crystal, space group, case, theory, remark, result
Be substituting for Ti in amorphous TiSi, -, mean of the per-site values, PBEsol on r2SCAN geometries, not checked against measurements; a learned potential made the glass; only 1 site gave a value; sites were chosen for an easy hop of the host's atom, "binding energy with an adjacent titanium vacancy, positive when binding is favorable -0.47 eV; ΔQ relative to Ti self-diffusion (ΔE_m − E_b, vacancy mechanism, E_b > 0 for attraction) -0.20 eV"
short-circuited Fe(001)/KNbO3(001)/Fe(001) capacitor with a tetragonal P4mm film, -, "KO-ended film 17 cation planes thick, bcc Fe electrodes in-plane matched to the film, abrupt single-domain, plane numbering increasing along P", r2SCAN+rVV10, not checked against measurements, average Bader charge of the cations in cation plane 13 0.83 e; average Bader charge of the cations in cation plane 14 2.86 e; average Bader charge of the cations in cation plane 15 0.83 e; average Bader charge of the cations in cation plane 16 2.81 e; average Bader charge of the cations in cation plane 17 0.78 e
dissociation of adsorbed CH3C(CH3)NCHCH into adsorbed CH3C(CH3)N and C2H2 on the Al-terminated Ni2Al3(10-11) surface, -, -, RPBE//rev-vdW-DF2, -, "E_TS − E_IS, with the adsorbed reactant as initial state 0.66 eV"
amorphous In-Ga-Zn oxide (In:Ga:Zn = 3:2:1), -, "O atom (bonded to 4 In; 3.63 Å from the defect) at interstitial H (charge -1; as H on metal; nearest metals Ga at 1.6 Å, Ga at 2.9 Å, In at 3.0 Å, Zn at 3.5 Å and Ga at 3.5 Å)", r²SCAN, "not checked against measurements; a learned potential made the glass; usually not the lowest form at this charge; without the cell's charged background, about 0.2 eV higher per unit of positive charge; with the core hole its sign may differ", initial-state contribution to the O 1s binding energy shift from the average over O atoms in the defect-free film 0.38 eV; change in the atom's initial-state O 1s binding energy on introducing the defect -0.02 eV
amorphous HfO2 with 6.7 OH per nm², -, "Cl atom (bonded to Nb, and to Hf of the surface) of intact adsorbed NbCl5, coverage 0.84 per nm²", r2SCAN on r2SCAN+rVV10 geometries, "one small patch, and a learned potential made the glass; a bond of the surface opens", "Bader atomic charge q(Cl) in the electronic ground state -0.66 e; Bader charge on Cl in the core-hole state, including the charge of the hole 0.03 e; Bader electron gain ΔN of the adsorbate in response to core ionization (overestimates the transferred charge) 0.15"
clean W(110) surface, -, "band of the symmetric W-C stretch of C bonded to Mo, O and three W (mixed with the skeletal bend at C bonded to Mo, O and three W; the higher in wavenumber of 2 such; one mode per cell) at the reacting site after the step Mo(CO)6 → Mo(CO)5* + CO*, slab model with a cell area of 1.1 nm²", rev-vdW-DF2, such values missed their lab check in r2SCAN+rVV10; the product may have lower forms, wave number (harmonic) 569 cm⁻¹
amorphous indium-zinc oxide (1:5 In:Zn), -, "O atom (bonded to 1 In and 3 Zn; to 1 In and 2 Zn without the defect; 2.71 Å from the defect) at interstitial H (charge +1; as a hydroxyl; nearest metals Zn at 2.2 Å, Zn at 2.4 Å, Zn at 2.6 Å, Zn at 2.7 Å and In at 2.8 Å)", LAK on r2SCAN geometries, such values missed their lab check; a learned potential made the glass, C_Q (e²qQ/h) of ¹⁷O 2.34 MHz
amorphous In-Ga-Zn oxide (In:Ga:Zn = 5:1:6), -, "In atom (bonded to 5 O; 2.89 Å from the defect) at an O vacancy (charge 0; the missing O was bonded to 3 In and 1 Zn; nearest metals Zn at 1.6 Å, In at 2.1 Å, In at 2.3 Å, In at 2.8 Å and In at 2.9 Å)", LAK on r2SCAN geometries, "such values missed their lab check, which had only other elements; a learned potential made the glass", C_Q (e²qQ/h) of ¹¹⁵In -152 MHz
the reaction SiN(CH3)2* → N(CH3)2* + Si* on Ni/Si-terminated NiSi(010) (axes b < a < c), -, -, rev-vdW-DF2, this method missed its lab check, "E_TS − E_IS, with the adsorbed reactant as initial state 0.25 eV"
HfSiO4, I4_1/amd, "Zn atom occupying a Hf lattice site, net charge -1, electron spin 1/2, roughly Cs local symmetry", DD-PBE0 on HSE06 geometries, this charge is never the stable one, summed spin population Σρ(Hf) -0.01 electrons; summed spin population Σρ(O) 1.03 electrons; summed spin population Σρ(Si) -0.01 electrons; summed spin population Σρ(Zn) 0.00 electrons
gaseous YPhCl2, -, name: dichloro(phenyl)yttrium, G0W0@ωB97X-D3(BJ)//ωB97X-D3(BJ), not checked against measurements, "binding energy of the occupied level numbered 19 from the HOMO, degenerate sets counted once 26.6 eV; binding energy of the occupied level numbered 20 from the HOMO, degenerate sets counted once 33.2 eV"
vacancy on the Si site with added H near the Si4O5N2/Si(001) interface, -, "located in Si, interface 1 at a distance of 1.0 Å", HSE, one site in one model; the defect moves or rebonds away from this site, "total spin moment in charge state -1 0.00 μB; H–Si bond length, the shortest bond of the H atom, in charge state -1 1.486 Å; Q(H) from IAO analysis, charge state -1 -0.04 e"
bare rutile SnO2(110), -, "ordered monolayer of the phosphonic acid C10H6F17O3P (R-PO(OH)2 → RPO3H* + H*, R = 1H,1H,2H,2H-perfluorodecyl, H* on a surface anion)", r2SCAN+rVV10 on rev-vdW-DF2 geometries, "not checked against measurements; sensitive to the slab's thickness; a small difference, which magnifies errors; at one density or more, a proton has passed between the heads, so the equation gives their average form; at one density or more, protons moved, so the layer isn't quite the equation's product", reaction energy per additional molecule as coverage goes from 2.33 to 3.11 nm⁻² (negative if favourable) -2.1 eV
Ta4N3, I4/mmm, "neutral N vacancy, the lowest of the inequivalent N sites, removed N referred to the pure element", r²SCAN, not checked against measurements, E_f 1.9 eV
reactant complex of the gas-phase protolysis Pt(MeCp)(CH3)F2 + HF → Pt(MeCp)F3 + CH4, -, singlet state, r2SCAN-D4//ωB97X-D3(BJ), not checked against measurements, "H(298 K) − ΣH(free reactants, 298 K) -68.5 kJ mol⁻¹"
AlP (F-43m) with C on 6.25% of the Al sites (1.5×10²¹ cm⁻³), -, "periodic array of neutral dopants, at the undoped r2SCAN lattice, no spin-orbit coupling", LAK on r2SCAN geometries, not checked against measurements; other states lie between the host-like edges, calculated shift in bandgap energy from the undoped to the doped crystal (host-like band edges) -0.079 eV
ordered Hf0.5Zr0.5O2, P-1, "Re atom occupying a Zr lattice site, ordered phase of the alloy", HSE, -, zero-phonon line (ZPL) for hole capture at q = 0 2.97 eV; Franck–Condon shift for hole capture at charge 0 1.41 eV; mean phonon energy E_ph for capture of a hole by the 0 charge state 57 meV; lower-bound estimate of the Huang–Rhys parameter S for hole trapping in charge state 0 24.7; classical hole capture barrier from the configuration coordinate diagram (initial charge 0) 0.44 eV; photoluminescence peak energy for radiative recombination of a valence-band hole with the defect in charge state 0 1.57 eV
amorphous In-Ga-Zn-O (In:Ga:Zn = 3:1:1), -, "In atom (bonded to 6 O; 3.68 Å from the defect) at an O vacancy (charge +2; the missing O was bonded to 2 In and 1 Ga; nearest metals Ga at 2.1 Å, In at 2.2 Å, In at 2.3 Å, In at 3.2 Å and Zn at 3.3 Å)", HSE06 on r2SCAN geometries, "such values missed their lab check, which had only other elements; a learned potential made the glass; includes a lasting rearrangement of the glass", C_Q (e²qQ/h) of ¹¹⁵In -276 MHz
"loss of Cl from SiHCl3* giving SiHCl2* + Cl* on Si-terminated MnP-type RhSi(011), axes b < a < c, pre-dosed with 12.6 Si per nm²", -, periodic surface cell of 1.58 square nanometres, harmonic transition-state theory on RPBE//rev-vdW-DF2, "the search may have missed a lower arrangement of the layer; the saddle is mainly another motion than the bond's breaking; the reactant is unbound in this method, so this means little", log10 of the forward rate coefficient in s⁻¹ at 200 °C 4.3; log10 of the forward rate coefficient in s⁻¹ at 300 °C 5.7; log10 of the forward rate coefficient in s⁻¹ at 400 °C 6.7
amorphous In-Ga-Zn oxide (In:Ga:Zn = 1:4:1), -, "O atom (bonded to 2 Ga and 1 Zn; 3.57 Å from the defect) at interstitial H (charge -1; as a hydroxyl; nearest metals In at 2.4 Å, Ga at 2.5 Å, Ga at 2.7 Å, In at 2.8 Å and In at 2.8 Å)", HSE06 on r2SCAN geometries, "such values missed their lab check; a learned potential made the glass; metals trap two of the electrons, and in HSE06 such forms are almost never as stable as charge +1; includes a lasting rearrangement of the glass", C_Q (e²qQ/h) of ¹⁷O 4.82 MHz
aqueous-phase Br2 oxidation of the Ge-H bond in the GeH(GeH3)2-H cluster model of Ge, -, "extra explicit H2O: 3, etchant: 1 mol/L, mechanism: one-step oxidation", PBE0-D3(BJ)/SMD//B3LYP-D4, "this method missed its lab check; the change with temperature is unreliable; rough, as its top isn't a saddle; ωB97M-V's barriers for Ge and SiGe are far above those from measured etch rates", common logarithm of the transition-state theory (TST) rate per bond per second in 1 molar etchant at 80 °C 6.8
cubic diamond (C), -, "Pt hopping between interstitial positions, path: the lowest for long-range travel, charge 0", GGA-PBEsol, a rival form or path lies close; the same calculation in r2SCAN missed its lab check, "minimum eigenvalue of ΔP_ij = P_ij(saddle) − ⟨P_ij(ground state)⟩, averaged over orientations, P being the elastic dipole tensor (positive for expansion) -17.3 eV; middle principal value of the elastic dipole difference between the transition state and the orientational average of the ground state, positive for expansion -4.1 eV; largest principal value of the saddle-point elastic dipole tensor relative to the orientationally averaged ground-state dipole tensor (positive for lattice expansion) 30.1 eV"
amorphous In-Ga-Zn-O (In:Ga:Zn = 2:1:2), -, "O atom (bonded to 2 In and 1 Zn; 2.82 Å from the defect) at interstitial H (charge -1; as a hydroxyl; nearest metals In at 2.6 Å, Zn at 2.6 Å, Zn at 2.6 Å, In at 2.7 Å and In at 2.8 Å)", HSE06 on r2SCAN geometries, "such values missed their lab check; a learned potential made the glass; it may ionize in a larger cell; metals trap two of the electrons, and in HSE06 such forms are almost never as stable as charge +1", C_Q (e²qQ/h) of ¹⁷O 5.53 MHz
α-Al2O3, R-3c, "interstitial Ir atom, most stable geometry for each charge state", DD-r2SCAN, the same atoms are lower as another defect; not checked against measurements, "triple donor level (3+/2+) above E_v 5.31 eV; pressure dependence of the (+3/+2) level above E_V, d(E_T − E_V)/dP -5 meV/GPa; pressure coefficient of the depth of the (+3/+2) charge transition level below the conduction band edge 55 meV/GPa"